Computed values

## substrate-free Hf0.5Zr0.5O2 film 6 cation layers thick, cut parallel to the (110) plane of the tetragonal P42/nmc crystal, indexed on a 3.6 × 3.6 × 5.2 Å cell, Hf and Zr in alternate planes, with 2 × (O added as a peroxide) on each face per 26 Å² cell
r2SCAN+rVV10 results
remark: not checked against measurements; it may have no barrier to the lower form; only metastable; the k-mesh can miss a band edge
ionisation energy (mean of both faces): 7.12 eV
electron affinity (mean of both faces): 3.83 eV

## 4H-SiC [P63mc], interstitial Cl, 4H polytype, charge +1
r2SCAN + T-matrix results
remark: not checked against measurements; the defect's scattering is probably a little low; a charged defect's resonance can depend on the cell's size
lowest resonant phonon-scattering frequency (sharp or broad, from the scattering phase shifts): 4.8 THz

## pristine α-Al2O3(0001), ligand transfer O* + BF3 → O-BF2* + F*, which hands F to a top Al atom (originally bonded to 3 O), 1.37 nm² cell
RPBE//r2SCAN+rVV10 results
remark: not checked against measurements; other bonds change too
reaction energy (from the separated reactants to the product): -1.72 eV

## the reaction RuH2(PF3)3* → RuH(PF3)3* + H* on Al/Ru-terminated RuAl(110)
rev-vdW-DF2 results
Ru-H distance in the transition state (breaking bond): 2.06 Å
magnitude of the transition state's imaginary frequency (rigid slab): 275 cm-1
net Bader charge on the adsorbate in the transition state: -1.21 e
zero-point correction to the forward barrier: -0.04 eV

## bond-breaking step N2H4* → NH2NH* + hydrogen adatom on molybdenum (110) with a preadsorbed C6H6 density of 1.1 nm⁻², lateral cell area: 1.75 nm²
optB88-vdW//rev-vdW-DF2 results
remark: the same calculation in rev-vdW-DF2 missed its lab check on clean surfaces' barriers; any barrier to entering the layer is left out
energy of the transition state relative to the gas-phase reactant: -0.99 eV

## amorphous indium gallium zinc oxide with an atomic ratio of In:Ga:Zn = 3:1:2, O atom (bonded to 2 In and 2 Zn; 3.67 Å from the defect) at interstitial H (charge -1; as a hydroxyl; nearest metals Zn at 2.6 Å, In at 2.8 Å, Ga at 2.8 Å, In at 2.8 Å and Zn at 2.9 Å)
HSE06 on r2SCAN geometries results
remark: such values missed their lab check; a learned potential made the glass; it may ionize in a larger cell; metals trap two of the electrons, and in HSE06 such forms are almost never as stable as charge +1
quadrupole coupling C_Q of ¹⁷O: -1.58 MHz

## rock salt ZnO with Na on 8.33% of the cation sites and In on 8.33% of the cation sites, stress-free, one quasi-random Zn40Na4In4O48 cell
r²SCAN results
remark: the same calculation in r2SCAN+rVV10 missed its lab check
energy relative to the wurtzite phase: 95.9 meV per formula unit

## rhombohedral LaAlO3, interstitial iron (Fe_{i}) diffusion, path: the lowest for long-range travel along one line, charge +3
HSE06 results
remark: rough, as the host's stress is far from linear; a rival form or path lies close; not checked against measurements
migration volume (positive if pressure raises the barrier): 5.7 Å³

## a-InGaO (In:Ga = 1:5), O atom (bonded to 1 In and 2 Ga; 2.15 Å from the defect) at an O vacancy (charge 0; the missing O was bonded to 1 In and 2 Ga; nearest metals Ga at 1.3 Å, Ga at 1.4 Å, In at 2.6 Å, Ga at 3.3 Å and In at 3.7 Å)
r²SCAN results
remark: not checked against measurements; a learned potential made the glass; with the core hole its sign may differ
initial-state O 1s binding-energy shift (relative to its element's mean in the defect-free film): 0.03 eV
initial-state O 1s binding-energy shift (relative to the same atom without the defect): 0.25 eV

## SiO2 on the polar faces of 4H-SiC (model 4), Si atom (bonded to 4 C at 1.87 to 1.92 Å; 2.9 Å from the defect's centre; 3.2 Å into the 4H-SiC from the interface at the Si face (0001) of 4H-SiC) at a regular C-C bond with added O (charge 0; 0.5 Å into the 4H-SiC from the interface at the Si face (0001) of 4H-SiC) in a stack
PBEsol ΔSCF on HSE06 geometries results
remark: atoms' shifts narrowly missed their lab check; one small model of the interface; a bond of the stack has broken; the named bond stays whole, and another breaks; the frozen core made Si's shifts 12% too large in test molecules
core-level Si 2p binding-energy shift (relative to the same atom without the defect): 0.01 eV
initial-state part of the Si 2p shift (relative to the same atom without the defect): 0.01 eV
final-state (screening) part of the Si 2p shift (relative to the same atom without the defect): 0.00 eV

## monoclinic HfO2, vacancy-niobium pair (Va_{O}–Nb_{Hf}), charge -1, spin 1, on the O site with 4 Hf at a mean 2.20 Å, about C1 symmetry, nucleus: Hf with 7 O at 2.04 to 2.26 Å, 3.41 Å from the atom with the most spin
HSE06 results
remark: hardly checked against measurements for such a metal; the isotropic part lacks core polarization
principal ¹⁷⁷Hf hyperfine value (smallest in size): 8.46 MHz
principal ¹⁷⁷Hf hyperfine value (middle in size): 8.88 MHz
principal ¹⁷⁷Hf hyperfine value (largest in size): 9.21 MHz

## amorphous phase of Zr2Al2O7, reaction Zr-O + HBr → Zr-Br + H-O of one molecule with one Zr-O bond, lowest found in a search over such bonds
r2SCAN+rVV10 results
remark: this method missed its lab check on reaction energies; a learned potential made the glass; the search is unsure in glasses with a metal; the attacked bond doesn't fully break
reaction energy (from the free gas and the empty glass, negative if favourable): -0.21 eV